First-principles data

formula; system; method; remark; result
ZnTe (F-43m) with N on 3.12% of the Te sites (5.6×10²⁰ cm⁻³); periodic array of neutral dopants, at the undoped r2SCAN+rVV10 lattice, no spin-orbit coupling; TASK on r²SCAN geometries; not checked against measurements; Ω_cell × rms hole–dopant matrix element Mkk′ for k and k′ 0.52 Å⁻¹ apart at 0.21 eV from the band edge 67 eV Å³
F-43m CdTe host with nitrogen incorporated at 3.12% of the tellurium lattice positions (4.5×10²⁰ cm⁻³); periodic dopant array, charge state q = 0, cell fixed to the undoped r2SCAN+rVV10 lattice, no SOC; DFT (r2SCAN); not checked against measurements; Ω_cell × rms hole–dopant matrix element Mkk′ for k and k′ 0.48 Å⁻¹ apart at 0.18 eV from the band edge 56 eV Å³